gaseous Cu(hfac)2⁺ (triplet, cation of: bis(hexafluoroacetylacetonato)copper) was studied in ωB97X-D3(BJ) (remark: a ground state's spin is unsure), where its Hirshfeld charge on the Cu atom equals 0.72 e, its least positive Hirshfeld charge on one hexafluoroacetylacetonato ligand equals -0.16 e, its most positive Hirshfeld charge on one hexafluoroacetylacetonato ligand equals 0.43 e, its Hirshfeld spin population on the Cu atom equals 0.69, its lowest Hirshfeld spin population on one hexafluoroacetylacetonato ligand equals 0.26 and its highest Hirshfeld spin population on one hexafluoroacetylacetonato ligand equals 1.05.